Calculated properties

Within r2SCAN+rVV10, a bilayer of HfSSe (Se-Hf-S from the bottom) on HfSSe (S-Hf-Se from the bottom) midway between AbC AbC and AbC BcA stacking (site order: bottom to top, uppercase = anion) (remark: not checked against measurements) is found to have an E_rel (reference: AbC AbC stacking) of 24.38 meV per unit cell and a van der Waals gap (distance between facing atomic planes) of 3.297 Å.